Computed values

Task: estimate the r2SCAN+rVV10 result for a Hf atom (bonded to 4 F, and to 2 O of the surface) of intact adsorbed HfF4 on non-crystalline SiO₂ carrying 4.1 fluorine atoms per nm² of surface (coverage 0.69 × 10¹⁴ cm⁻²) (remark: one small patch, and a learned potential made the glass; the surface is metastable, as it has a lower form).
Answer: shortest Hf-F bond distance 1.89 angstrom, maximum Hf–F bond length 1.93 angstrom, shortest Hf–O bond length to the surface 2.53 angstrom, longest Hf–O(surf) bond length 2.59 angstrom and z coordinate relative to the highest non-hydrogen atom of the slab without adsorbate -0.1 angstrom